Calculated properties

When the NiAgCu2In2 (11-20) surface in P3m1, trigonal (6.6 Å thin film) is calculated with optPBE-vdW (remark: doubtful: the cell's symmetry or starting geometry may have kept it from a lower structure), the workfunction is 4.47 eV.